Crystal & Symmetry & Case & Method & V/N [A^3/atom] \\
\hline
FrRbAg$_{2}$Te$_{2}$ & P$\bar{3}$m1, no. 164 & at 3 gigapascals & PET-MAD-S 1.6+D3(BJ) (machine-learned potential) & 32.2 \\
In$_{4}$P$_{2}$AsSb & P3m1, no. 156 & (0001) biaxial strain, ε = -3% & GFN1-xTB (tight binding) & 27.6 \\